Within PBEsol, GaMn2C MAX phase is found to have a magnetic moment of 0.81 μB/atom. ZrRb2Cl2Br4 (C2/m, #12) (+2% uniaxial strain along [010]) was studied in LDA, where its calculated smallest direct gap equals 2.805 eV. Within MS1, Al2InAsP2 (P3m1, #156) is found to have a hole mass (harmonic mean over directions) of 0.296 m_e. Within BLYP, HgZn4S5 (R3m, #160) is found to have a volume of 22.9 Å³/atom. Within optB88-vdW, Cd3Ir2 (P-3m1, #164) is found to have a volume of 19.9 Å³/atom. Within r2SCAN, CsRbSn2O3 (R-3m) (at 6 GPa) (remark: doubtful) is found to have a static dielectric constant of 8.5. Within LDA+SOC, Ta4NbV2 (Cmmm) is found to have a density of states within about 0.4 eV of the Fermi level of 1.058 states/eV per atom. NbSi (Cmcm) was studied in RPA@r2SCAN, where its formation energy equals -0.55 eV/atom. ZrNbMo2N4 (Pmm2) was studied in r2SCAN, where its density of states within about 0.2 eV of the Fermi level equals 0.264 states/eV per atom. Within HSE06, Mo6Ta2W (P-31m, #162) is found to have a formation energy of -0.09 eV/atom. Within MS2, YSr2SbO6 (C2/m, #12) (remark: doubtful) is found to have a hole mass (harmonic mean over directions) of 2.250 m_e. Within PET-MAD-S 1.6 (machine-learned potential), GeTaSi2C3Sn (Cm) is found to have a lowest optical phonon at the zone centre (negative if imaginary) of 121.3 cm⁻¹. Ta2CO (P4/mmm, #123) was studied in LDA (remark: doubtful: it includes the strain energy of another functional's geometry), where its energy of mixing from TaC and TaO in the Fm-3m structure equals -56.11 meV/atom. Within HSE06, GaIn3P3As (Pmm2, #25) (remark: doubtful: it includes the strain energy of another functional's geometry) is found to have a formation energy of -0.36 eV/atom. TaZrSeTe3 (P3m1, #156) (+0.5% biaxial strain in the (0001) plane) was studied in r2SCAN+D3(BJ) (remark: without LO-TO splitting), where its highest zone-center phonon equals 253 cm-1. Ga2LuN3 (Imm2, #44) was studied in PBEsol, where its formation energy equals -0.84 eV/atom. Within PBEsol, Pt3Pd5Si4 (I-42m, #121) is found to have a density of states within about 0.4 eV of the Fermi level of 0.363 states/eV per atom, a shear modulus (Hill average) of 55.04 GPa, a Young's modulus (Hill average) of 151.2 GPa, a highest zone-centre vibration of the computed cell of 405.7 cm⁻¹, an energy of mixing from Pt2Si and Pd2Si in the I4/mmm structure of -16.26 meV/atom and a Poisson's ratio (Hill average) of 0.374. Within HSE06, K2Rb2SeS (Pmn2_1, #31) is found to have a volume of 34.7 Å³/atom. Within PBEsol, InGaZnO4 (R3m) is found to have a volume of 11.7 Å³/atom. Zn2CdHgSe4 (Pmm2, #25) was studied in PBEsol, where its bulk modulus equals 58 GPa. AlIn4PAs4 (I-4m2, #119) was studied in r2SCAN (remark: without LO-TO splitting), where its highest zone-center phonon equals 352 cm-1. Within optB86b-vdW, PbHf3 (Cmcm, #63) is found to have a calculated band gap of 0.00 eV. RhLa2Se (R-3m, #166) was studied in MACE-MPA-0 (machine-learned potential), where its elastic constant C44 equals 20.83 GPa, its Poisson's ratio (Hill average) equals 0.344, its longitudinal speed of sound in a polycrystal equals 3.563 km/s, its transverse speed of sound in a polycrystal equals 1.739 km/s and its elastic Debye temperature equals 190.8 K. Ni3La2Si (P-6m2, #187) was studied in PBEsol (remark: without LO-TO splitting), where its highest zone-center phonon equals 325 cm-1.